{"compound": "elementary step Me-amd_ads + NH3_ads → HMe-amd_ads + NH2_ads on the (0001) facet of Ru", "system": "HMe-amd: N,N'-dimethylacetamidine, Me-amd: N,N'-dimethylacetamidinate", "method": "harmonic transition-state theory on rev-vdW-DF2", "remark": "this method missed its lab check on barriers", "log10 of the forward rate constant in site⁻¹ s⁻¹ at 200 °C and unit coverages": 4.0, "log10 of the forward rate constant in site⁻¹ s⁻¹ at 300 °C and unit coverages": 5.2, "log10 of the forward rate constant in site⁻¹ s⁻¹ at 400 °C and unit coverages": 5.9, "log10 of the reverse rate constant in s⁻¹ at 300 °C, per site at unit coverages": 8.8}
{"compound": "MoO3* → MoO2* + O* on Mo(111)", "method": "harmonic transition-state theory on RPBE//rev-vdW-DF2", "log₁₀ of the forward rate constant k_f (s⁻¹) at 200 °C": 3.2, "log₁₀ of the forward rate constant k_f (s⁻¹) at 300 °C": 4.9, "log₁₀ of the forward rate constant k_f (s⁻¹) at 400 °C": 6.1, "log10 of the reverse rate constant in s⁻¹ at 300 °C, per site at unit coverages": 12.2, "base-10 logarithm of the reactive sticking coefficient at 300 °C": 0.0}